First-principles data

Compound  Space group  Theory  Remark  Result
tetragonal Al3Re4  I4/mmm  r2SCAN  -  mean linear thermal expansion coefficient at 300 K within the full quasi-harmonic approximation (r2SCAN) 6.1 ppm/°C; percentage of the positive CTE contribution offset by negative-Grüneisen modes at 300 K (r2SCAN) 0.00 %
SrLaC4  C2/m  r2SCAN  -  formation enthalpy -0.2 eV per atom
tetragonal Cs2GaLuO4  I-4  r2SCANh  -  formation enthalpy -2.4 eV per atom
monoclinic La5O12V2  C2  r2SCAN+U  the magnetic order is undecided  max. atomic moment 0.75 μ_B; magnetization 0.04 T; energy by which FM order is favored over the best competing order 0.0 meV per magnetic atom